## HfZrO4 (Pc), As migration by the interstitial mechanism, an ordered alloy, path: the lowest for long-range travel along one line, charge -1
DFT-r2SCAN results
remark: a rival form or path lies close; it may have changed its form; not checked against measurements
hopping barrier for (001) biaxial strain of -2%: 0.540 eV
hopping barrier for (001) biaxial strain of +2%: 0.988 eV

## wurtzite ZnO (P63mc), K migration by the interstitial mechanism, path: the lowest for long-range travel within one plane, charge +1
DFT-r2SCAN results
remark: a rival form or path lies close; it may have changed its form; not checked against measurements
hopping barrier for (001) biaxial strain of -2%: 0.772 eV